DFT results

r²SCAN+rVV10 gives polar orthorhombic HfO₂ (space group Pca2_1) with 6.25% of the cations replaced by Al and 6.25% by Nb ((001) film at 0% biaxial strain, one quasi-random Hf28Al2Nb2O64 cell, single domain, axis 1 the long one and 3 along the polarization as counted from fluorite) (remark: not checked against measurements) an effective thin-film piezoelectric coefficient d33,f (substrate-clamped, along the surface normal) of -3.77 pm/V.
r²SCAN+rVV10 gives HfO₂, polar orthorhombic Pca21 structure, O sublattice 3.12% vacant with no charge compensation ((111) film at +2% biaxial strain, Hf32O62 cell, single domain, axis 1 the long one and 3 along the polarization as counted from fluorite) (remark: not checked against measurements) an effective thin-film piezoelectric coefficient d33,f (substrate-clamped, along the surface normal) of -0.86 pm/V.
PBEsol gives polar orthorhombic (Pca21) Hf₀.₅Zr₀.₅O₂ with Zn on 3.12% of the cation sites and compensating vacancies on 1.56% of the O sites ((001) film at +2% biaxial strain, one quasi-random Zr16Hf15ZnO63 cell, single domain, axis 1 the long one and 3 along the polarization as counted from fluorite) (remark: not checked against measurements) an effective thin-film piezoelectric coefficient d33,f (substrate-clamped, along the surface normal) of -5.59 pm/V.
r²SCAN+rVV10 gives polar orthorhombic (Pca21) Hf₀.₅Zr₀.₅O₂ with Sc on 6.25% of the cation sites and compensating vacancies on 1.56% of the O sites ((111) film at 0% biaxial strain, one quasi-random Hf15Zr15Sc2O63 cell, single domain, axis 1 the long one and 3 along the polarization as counted from fluorite) (remark: not checked against measurements) an effective thin-film piezoelectric coefficient d33,f (substrate-clamped, along the surface normal) of -1.53 pm/V.
LDA predicts that wurtzite AlN alloyed with Zn and Ti at 16.7% and 16.7% of the cation sites, respectively ((0001) film at -2% biaxial strain, one quasi-random Al32Zn8Ti8N48 cell, single domain) (remark: the same calculation in r2SCAN+rVV10 missed its lab check) has an effective thin-film piezoelectric coefficient d33,f (substrate-clamped, along the surface normal) of 3.60 pm/V.
PBEsol gives polar orthorhombic (Pca21) Hf₀.₅Zr₀.₅O₂ with Mg on 3.12% of the cation sites and compensating vacancies on 1.56% of the O sites ((111) film at +3% biaxial strain, one quasi-random Zr16Hf15MgO63 cell, single domain, axis 1 the long one and 3 along the polarization as counted from fluorite) (remark: not checked against measurements) an effective thin-film piezoelectric coefficient d33,f (substrate-clamped, along the surface normal) of 5.06 pm/V.
r2SCAN gives polar orthorhombic (Pca21) ZrO₂ with Ga on 6.25% of the cation sites and compensating vacancies on 1.56% of the O sites ((001) film at 0% biaxial strain, one quasi-random Zr30Ga2O63 cell, single domain, axis 1 the long one and 3 along the polarization as counted from fluorite) (remark: not checked against measurements) an effective thin-film piezoelectric coefficient d33,f (substrate-clamped, along the surface normal) of -2.97 pm/V.
PBEsol gives wurtzite GaN doped with 8.33% La on the cation sites ((0001) film at -3% biaxial strain, one quasi-random Ga44La4N48 cell, single domain) (remark: the same calculation in r2SCAN+rVV10 missed its lab check) an effective thin-film piezoelectric coefficient d33,f (substrate-clamped, along the surface normal) of 1.44 pm/V.